Computed values

Calculations on Ga$_{2}$TeSe (P3m1, #156) with PBE+D4 yield an effective mass of electrons of 0.07 mₑ.
With r2SCAN+D3(BJ), we obtain for a two-dimensional (2D) nanosheet of brucite MgH$_{2}$O$_{2}$ (P$\bar{3}$m1, #164) (3 layers) an effective mass of electrons of 0.86 mₑ.
With LDA, we obtain for Pb$_{2}$ZrTiO$_{6}$ (Amm2, #38) an effective mass of electrons of 0.29 mₑ.
Calculations on Sc$_{2}$AsPO$_{8}$ (I$\bar{4}$m2, #119) with PBEsol (remark: doubtful) yield an effective mass of electrons of 0.91 mₑ.
With PBE, we obtain for AlIn$_{2}$GaP$_{4}$ (P$\bar{4}$2m, #111) (remark: doubtful) an effective mass of electrons of 0.11 mₑ.
Calculations on AgIO3 (P63) with PBE+D3(BJ) yield an effective mass of electrons of 1.21 mₑ.
With GLLB-SC, we obtain for a two-dimensional (2D) nanosheet of delta-GaSe (2 layers) an effective mass of electrons of 0.16 mₑ.
Calculations on W2SeTe3 (C2/m) with GLLB-SC yield an effective mass of electrons of 0.49 mₑ.
Calculations on InGa$_{5}$Te$_{6}$ (Cm, #8) with rev-vdW-DF2 yield an effective mass of electrons of 0.13 mₑ.
With LAK, we obtain for a two-dimensional (2D) nanosheet of W$_{3}$S$_{4}$Se$_{2}$ (Cm, #8) (1 layer) an effective mass of electrons of 0.35 mₑ.
Calculations on BiSb$_{5}$Se$_{2}$Te$_{7}$ (Cm, #8) with r2SCAN+D3(BJ) (remark: doubtful: the gap is so narrow that the bands may be inverted) yield an effective mass of electrons of 0.16 mₑ.
Calculations on ScNbO4 (I-4m2) with PBEsol (remark: doubtful) yield an effective mass of electrons of 0.46 mₑ.